hybrid DFT (HSE06) gives oxygen vacancy (V_O) close to the interface between amorphous Al2O3 and amorphous InGaZnO4 (a-InGaZnO4 side of interface 2, d = 2.5 Å) (remark: one site in one model; one charge is only metastable; the glass itself may hold the carrier; the defect moves or rebonds away from this site; a lower state of another sort isn't counted; a lower structure may be missing; this method missed its lab check) a transition level above valence band of amorphous InGaZnO4 (+2/0) of 2.90 eV.

TASK gives the N_O substitutional defect near the amorphous SiO2–amorphous InGaZnO4 interface, model 2 (a-InGaZnO4 side of interface 1, d = 3.5 Å) (remark: one site in one model; a metastable level in HSE06; the glass itself may hold the carrier; includes a wider rearrangement of the stack; an unsure charge correction; the same calculation in HSE06 missed its lab check) a transition level above valence band of amorphous InGaZnO4 (+5/+4) of 2.01 eV and a transition level above valence band of amorphous InGaZnO4 (+4/+3) of 2.25 eV.

HISS predicts that Zn on Hf's site near the interface of amorphous HfO2 on amorphous InGaZnO4 (0.5 Å into the amorphous HfO2 from interface 2, at a site bonded to 8 O) (remark: one site in one model; includes a wider rearrangement of the stack; involves a charge at which the stack's own anions bond to each other; not converged with the cell's size; the same calculation in HSE06 missed its lab check) has a transition level above valence band of amorphous InGaZnO4 (+2/0) of 1.88 eV.